DFT results

1. (110) Ru4GeSi3 surface (P4/mmm), t_film = 6.2 Å: r2SCAN meta-GGA surface energy 1.6 J/m²
2. Sc4CSn2 (I4/mmm), (001) surface, 14.8 Å film: MS0 (remark: doubtful: it includes the strain energy of another functional's geometry) surface energy 0.7 J/m²
3. (100) Cd2SnGeAs4 surface (I-42m), t_film = 5.9 Å: r²SCAN+D3(BJ)-ATM (remark: doubtful: it includes the strain energy of another functional's geometry) surface energy 0.7 J/m²
4. LaZnSi (I41md), (110) surface, 6.0 Å film: DFT (PBEsol) surface energy 1.2 J/m²
5. (10-10) Cr3Fe3GeAs2 surface (P-62m), t_film = 10.2 Å: PET-OMat-S (machine-learned potential) surface energy 1.6 J/m²
6. FePt3 (P63/mmc), (10-11) surface, 9.7 Å film: r2SCAN meta-GGA surface energy 2.0 J/m²
7. (110) CaY2Ru surface (P4/mmm), t_film = 7.2 Å: DFT (PBEsol) surface energy 1.0 J/m²
8. (11-20) AgCu3Al2 surface (P3m1), t_film = 4.1 Å: PET-OMAD-S (machine-learned potential) surface energy 1.5 J/m²
9. (11-20) Ti2PdN surface (R-3m), t_film = 4.4 Å: HSE06 hybrid DFT (remark: doubtful: it includes the strain energy of another functional's geometry) surface energy 2.1 J/m²
10. (100) HfCo2B2 surface (I4/mmm), t_film = 5.1 Å: SevenNet-0 (machine-learned potential) surface energy 2.7 J/m²
11. (110) HfPdCu surface (I4mm), t_film = 11.9 Å: r2SCAN meta-GGA surface energy 1.7 J/m²
12. (101) RhNi2Al3 surface (P4/mmm), t_film = 13.8 Å: r2SCAN meta-GGA surface energy 2.4 J/m²
13. BiTaO4 (Cm), (010) surface, 3.9 Å film: HSE06 hybrid DFT surface energy 0.5 J/m²
14. ZrCoSi3 (Cmmm), (100) surface, 5.7 Å film: DFT (PBEsol) surface energy 2.1 J/m²
15. (110) Sc5Co4Cu surface (P4/mmm), t_film = 6.5 Å: optB88-vdW (remark: doubtful: it includes the strain energy of another functional's geometry) surface energy 1.9 J/m²
16. BaAu5 (P6/mmm), (10-10) surface, 12.0 Å film: rev-vdW-DF2 (remark: doubtful: it includes the strain energy of another functional's geometry) surface energy 1.1 J/m²